DFT results

Formula; Space group; Case; Theory; Remark; Result
HNEt2 adsorbed on bare NiSi(010), in the setting Pnma, whose b is the shortest axis; -; undissociated, 0.89 molecules/nm²; vdW-DF2; "not checked against measurements; the thin slab distorts; the surface is metastable, as it has a lower form"; E_slab+ads − E_slab − E_ads,free -1.02 eV
hexagonal Hf; P63/mmc, #194; O at a vacancy trap site, equilibrated vacancies, P_O2 = 1 bar, provided no compound phase forms; DFT (r2SCAN); "not checked against measurements; a site further from the vacancy may bind it more; beyond the dilute limit, so only a formal value"; "log₁₀ ceq (dissolved O atoms per host atom, T = 100 °C) 43.6; log₁₀ ceq (dissolved O atoms per host atom, T = 400 °C) 22.5; log₁₀ ceq (dissolved O atoms per host atom, T = 800 °C) 12.8"
H-covered Si(110); -; neutral Sn atom on Si's site, 1.25 nm² cell; r2SCAN+rVV10; its k-points omit Γ, so the gap may be too wide; "highest occupied level of the slab (with Sn in the top atomic layer, relative to vacuum) -5.03 eV; lowest unoccupied level of the slab (with Sn in the top atomic layer, relative to vacuum) -3.53 eV; highest occupied level of the slab (with Sn in the second atomic layer, relative to vacuum) -5.00 eV; lowest unoccupied level of the slab (with Sn in the second atomic layer, relative to vacuum) -3.50 eV"
gaseous GaCl3(NMe3); -; name: trichloro(trimethylamine)gallium; ωB97M-V//ωB97X-D3(BJ); -; "weight of Ga-centered 4s orbitals in the relaxed anion's excess-electron orbital 43 %; weight of Cl-centered 3p orbitals in the relaxed anion's excess-electron orbital 38 %; weight of Ga-centered 4p orbitals in the relaxed anion's excess-electron orbital 12 %; excess-electron orbital RMS radius (optimised anion) 2.3 Å"
the gas-phase reaction WCl4 + H2 → WHCl3 + HCl; -; -; transition-state theory on ωB97M-V//PBE0-D3(BJ); "not checked against measurements; oxidative addition wasn't searched"; "log10(k′/s⁻¹), with k′ the pseudo-first-order rate constant at 100 Pa co-reactant and 200 °C -8.6; log10(k′/s⁻¹), with k′ the pseudo-first-order rate constant at 100 Pa co-reactant and 300 °C -6.2; log10(k′/s⁻¹), with k′ the pseudo-first-order rate constant at 100 Pa co-reactant and 400 °C -4.5"
hydroxylated (101) face of α-cristobalite SiO2 with 4.9 OH nm⁻² present as single silanols; -; "band of the O-H stretch of hydrogen-bonded OH bonded to Si (the higher in wavenumber of 2 such; one mode per cell) at the reacting site after the step O-SiH3* + H2O → O-SiH2(OH)* + H2 (earlier: SiH3(NiPr2) binds at O-H and loses NiPr2 as HNiPr2), cell area 1.6 nm²"; r2SCAN+rVV10; "such values missed their lab check in r2SCAN+rVV10; the product may have lower forms; rough for a hydrogen-bonded group"; Morse-corrected vibrational frequency 3387 cm^-1
InGaZnO4 quenched into the amorphous state at 270 K ps⁻¹; -; "O atom (bonded to 3 In and 1 Zn; 2.95 Å from the defect) at an O vacancy (charge +2; the missing O was bonded to 1 In and 3 Zn; nearest metals Zn at 1.9 Å, Zn at 2.1 Å, In at 2.6 Å, Zn at 2.9 Å and Ga at 3.3 Å)"; LAK on r2SCAN geometries; "such values missed their lab check; a learned potential made the glass; includes a lasting rearrangement of the glass"; oxygen-17 quadrupolar coupling C_Q -1.76 MHz
H_i defect in amorphous In-Zn oxide, cation ratio In:Zn = 5:1; -; site-averaged; HSE06 (relaxed in HSE06); "a learned potential made the glass; not checked against measurements; some of its traps are shallow in r2SCAN, and may ionise in a larger cell"; energy of a hydroxyl group with two neighbouring trapped electrons, referenced to the hydride (net charge -1) -0.55 eV